First-principles data

## monoclinic MnC₄O₅N [#15], neutral oxygen-site vacancy (VO), O-rich
r2SCAN+rVV10 results
formation enthalpy: 3.4 eV

## tetragonal AgZn₆Al₁₇O₃₂ [#115], neutral oxygen-site vacancy (VO), O-rich
r²SCAN results
formation enthalpy: 4.0 eV

## beta-KBiSe₂, neutral bismuth-site vacancy (VBi), Bi-rich
r2SCAN+rVV10 results
formation enthalpy: 4.2 eV

## orthorhombic PaTaC₂ [#62], neutral carbon-site vacancy (VC), C-rich
r²SCAN results
formation enthalpy: 1.8 eV